Simulation summary

crystal & space group & system & method & remark & work function [eV] \\
\hline
Y4RuCu3 & - & (110) film, about 7 Å thick, with Mn for the outermost Cu & r²SCAN & - & 3.85 \\
Ag4Au(110) & No. 87 & 9.1 Å thin film & WC & - & 4.28 \\
AgMo5(110) & No. 12 & 7.7 Å thin film & GGA-PBEsol & - & 4.07 \\
Cu4PdY5(110) & No. 123 & 9.7 Å thin film & r²SCAN & - & 3.23 \\
ScSbTe(010) & No. 62 & 6.1 Å thin film & optPBE-vdW & - & 4.78 \\
SnCu2S3(010) & No. 43 & 5.7 Å thin film & GGA-PBEsol & - & 5.04 \\
Co5Si(101) & No. 123 & 9.9 Å thin film & GGA-PBEsol & - & 4.59 \\
Zr3Hf2ScN6(010) & No. 12 & 9.6 Å thin film & r²SCAN & - & 2.85 \\
PrGeSi(110) & No. 74 & 4.3 Å thin film & GGA-PBEsol & doubtful & 3.56 \\
Bi3Se3O & P63/m & (0001) surface, 6.0 Å film & GGA-PBEsol & - & 3.45 \\
half-Heusler RuZrSb(110) & - & 6.6 Å thin film & DFT-LDA & - & 4.17 \\
Ni2VGe & - & (010)-cut slab, slab thickness of about 8 Å, surface indexed in the ordered cell & SOGGA & - & 4.58 \\
ScPd4Ga2Al & R-3m & (10-10) surface, 5.1 Å film & HSE & - & 4.21 \\
SrAuSn2 & Cmcm & (001) surface, 7.0 Å film & GGA-PBEsol & - & 3.93 \\
IrScY(001) & No. 62 & 12.8 Å thin film & GGA-PBEsol & - & 3.05 \\
Hf3C2(11-20) & No. 166 & 9.8 Å thin film & MS-PBEl & - & 3.09 \\
Mo2CSi(11-20) & No. 187 & 8.9 Å thin film & r²SCAN+SOC & - & 4.23 \\
Sn4AgSb5(110) & No. 139 & 12.0 Å thin film & HSE & - & 4.59 \\
Zn5AgPt4(101) & No. 123 & 8.4 Å thin film & MS-PBEl & - & 4.38 \\
Al3Ag5 & - & (100)-cut slab, approximately 9 Å in thickness, {103}-oriented in the parent tetragonal frame, copper in place of the outermost silver & HSE12 & - & 4.35 \\
Ru6Mo(100) & No. 12 & 8.4 Å thin film & HSE & - & 4.36 \\
AlAu2Ba6(100) & No. 69 & 5.7 Å thin film & DFT-LDA & - & 1.20 \\
Ti2Ag & I4/mmm & (101) surface, 8.4 Å film & r²SCAN & - & 3.44 \\
Al2Ni2Y(100) & No. 139 & 7.9 Å thin film & DFT-LDA & - & 4.13 \\
Ir6Ta7(10-11) & No. 166 & 4.5 Å thin film & r²SCAN & - & 4.32 \\
Hg2Ba(110) & No. 74 & 6.5 Å thin film & GGA-PBEsol & - & 2.92 \\
SnVSe4 & No. 12 & two-dimensional structure, number of layers: 2 & r²SCAN+D3(BJ) & - & 5.79 \\
Na2KSb & - & (110)-cut slab, thickness ≈ 8 Å, Ag substituted for the outermost Na & HISS+SOC & - & 3.62 \\
Zn2Co5Fe(100) & No. 139 & 7.9 Å thin film & GGA-PBEsol & - & 4.92 \\
In2IrSr & - & (001)-cut slab, ~8 Å thick & GGA-PBEsol & - & 3.76 \\
W2NbS3Te3 & No. 8 & two-dimensional structure, 1 monolayer & TASK & doubtful & 4.76 \\
CuIrMg4(110) & No. 123 & 9.1 Å thin film & r²SCAN & - & 4.08 \\